Relaxed structures from a DFT study of the gas-phase protolysis Ti(OH)I3 + H2O → Ti(OH)2I2 + HI

They can include metastable forms and fragments. Learned potentials proposed many of the starting structures.

The reactants' complex (3 H, 3 I, 2 O and 1 Ti atoms, singlet), relaxed in ωB97X-D3(BJ):
9
pbc="F F F"
Ti -0.179 0.344 -0.316
I -1.086 -0.763 -2.406
I 2.406 0.57 -0.175
I -1.738 0.291 1.758
O -0.45 2.015 -0.679
H -0.385 2.957 -0.502
O 0.317 -1.711 0.44
H 1.268 -1.801 0.612
H -0.154 -1.901 1.267
